[PBEsol ΔSCF on r²SCAN+rVV10 geometries] Ir(111) with one fcc-bound O atom per four top-layer Ir atoms (2×2 periodicity), I atom (bonded to 3 Ir of the surface; accepting an H bond from O) of reacted HI (split into I (on Ir) and H (on O)), adsorbed at an areal density of 0.98/nm² (remark: its lab check passed, but had no case like this; other products may be lower): core-level I 3d5/2 binding energy (from the Fermi level, calibrated to one measured line) = 619.80 eV
[RPBE-D3//r²SCAN+rVV10] HexSH adsorbed on Si0.5Ge0.5(100)-(2×1), with one H on each dimer atom, 0.82 intact molecules per nm² (remark: not checked against measurements; one random arrangement of the alloy): adsorption energy (negative if bound) = -0.49 eV
[r²SCAN + T-matrix and Boltzmann transport] MgO, Y atom occupying a Mg lattice site (Y_Mg), q = +1, n_def = 1 × 10²⁰ cm⁻³, no scattering by free carriers (remark: this method missed its lab check on dopants that give free carriers; the defect's scattering is probably a little low): mean phonon-defect scattering rate from the force-constant change alone (2 THz) = 0.11 ns⁻¹, mean phonon-defect scattering rate from the force-constant change alone (3 THz) = 0.64 ns⁻¹, mean phonon-defect scattering rate from the force-constant change alone (4 THz) = 2.6 ns⁻¹, mean phonon-defect scattering rate from the force-constant change alone (6 THz) = 17 ns⁻¹, mean phonon-defect scattering rate from the force-constant change alone (8 THz) = 78 ns⁻¹, mean phonon-defect scattering rate from the force-constant change alone (12 THz) = 180 ns⁻¹
[r²SCAN+rVV10//rev-vdW-DF2] SiFI* → SiI* + F* step on the Si-terminated PtSi(011) slab (axes b < a < c) (remark: not checked against measurements): reaction energy (each species adsorbed separately) = -0.60 eV
[r2SCAN meta-GGA] In-Ga-O in the amorphous phase (In:Ga at. ratio 1:1), O atom (bonded to 2 In and 1 Ga; 4.00 Å from the defect) at an O vacancy holding one H (charge +1; as H on metal; the missing O was bonded to 3 In and 1 Ga; nearest metals Ga at 1.9 Å, In at 2.2 Å, In at 2.5 Å, In at 2.8 Å and In at 3.2 Å) (remark: not checked against measurements; a learned potential made the glass; without the cell's charged background, about 0.2 eV higher per unit of positive charge; with the core hole its sign may differ): initial-state O 1s binding-energy shift (relative to its element's mean in the defect-free film) = 0.29 eV, initial-state O 1s binding-energy shift (relative to the same atom without the defect) = 0.07 eV
[r2SCAN meta-GGA] amorphous In-Ga-Zn oxide (In:Ga:Zn = 5:1:6), In atom (bonded to 5 O; to 6 O without the defect; 2.45 Å from the defect) at an O vacancy (charge +2; the missing O was bonded to 3 In and 1 Zn; nearest metals In at 2.4 Å, In at 2.5 Å, Zn at 2.7 Å, In at 2.9 Å and Zn at 3.1 Å) (remark: not checked against measurements; a learned potential made the glass; without the cell's charged background, about 0.2 eV higher per unit of positive charge; with the core hole its sign may differ): initial-state In 1s binding-energy shift (relative to its element's mean in the defect-free film) = 0.51 eV, initial-state In 1s binding-energy shift (relative to the same atom without the defect) = 0.49 eV
[r²SCAN ΔSCF on r²SCAN+rVV10 geometries] bare (0001)-oriented ruthenium surface, C atom (bonded to 2 H, C and Al, and to Ru of the surface; one of 2 alike) of intact adsorbed AlEt3, adsorbed at an areal density of 0.99/nm² (remark: not checked against measurements; partly dissociated, with a bond stretched by over 18%): core-level C 1s binding-energy shift (relative to C bonded to 2 H, C and Al in gaseous AlEt3, after adding the adsorbate-free surface's work function) = -0.32 eV, initial-state part of the C 1s shift (relative to C bonded to 2 H, C and Al in gaseous AlEt3, after adding the adsorbate-free surface's work function) = 2.52 eV, final-state (screening) part of the C 1s shift (relative to C bonded to 2 H, C and Al in gaseous AlEt3, after adding the adsorbate-free surface's work function) = -2.84 eV
[r2SCAN meta-GGA] amorphous In-Ga-Zn-O (In:Ga:Zn = 2:1:1), Ga atom (neighbours O at 1.81, 1.88 and 1.90 Å; nearest metal Zn at 3.14 Å; 1.75 Å from the defect) with the most spin in its sphere at an O vacancy (charge +1; the missing O was bonded to 1 In and 2 Ga; nearest metals Ga at 1.8 Å, In at 2.0 Å, Ga at 2.2 Å, Zn at 3.4 Å and In at 3.6 Å) (remark: a learned potential made the glass; this form is never the stable one in HSE06): net s spin on the atom (in its PAW sphere) = 0.089 electrons, net p spin on the atom (in its PAW sphere) = 0.105 electrons, net d spin on the atom (in its PAW sphere) = 0.005 electrons